First-principles data

Ca3SnSe4 (Cmmm) was studied in TM, where its atomic volume equals 26.3 Å^3/atom.

PbK2Sb2 (Ibam) was studied in DFT-PBEsol (remark: without LO-TO splitting), where its highest phonon wavenumber at q = 0 (without LO–TO splitting) equals 152 cm^-1.

Within DFT-PBEsol, In4CsBr5 (I4/m) is found to have an E_f of -0.91 eV/atom.

Within PET-OMat-S+D3(BJ) (machine-learned potential), InGa4Sb5 (I-4m2) is found to have a shear modulus (VRH average) of 25.91 GPa, a Hill-averaged Young's modulus of 65.86 GPa, an elastic tensor component C11 of 86.78 GPa, an elastic tensor component C12 of 20.10 GPa, an elastic tensor component C13 of 36.65 GPa and an elastic tensor component C33 of 70.44 GPa.

CsNa2Au3Br6 (C2/m) was studied in vdW-DF-cx, where its computed VBM–CBM gap equals 2.82 eV.

GaSr2SbO6 (I4/m) was studied in AM05, where its computed minimum direct energy gap equals 1.546 eV.

Zn4LaCa (F-43m) was studied in PET-OMat-S (machine-learned potential), where its atomic volume equals 20.9 Å^3/atom.

Y2O2Te (I4/mmm) (on the lattice of La2O2Te) was studied in DFT (LDA), where its computed minimum direct energy gap equals 1.878 eV.